Calculated properties

Q: What does DD-PBE0 on HSE06 geometries give for an interstitial Ti atom ($\mathrm{Ti_{i}}$) in GaN (charge +1, spin 3/2, about C3v symmetry) (remark: the ground state is unsure)?
A: The combined contribution of all gallium atoms to the net spin magnetisation is 0.46 electrons, the combined contribution of all nitrogen atoms to the net spin magnetisation is 0.63 electrons and the combined contribution of all titanium atoms to the net spin magnetisation is 1.91 electrons.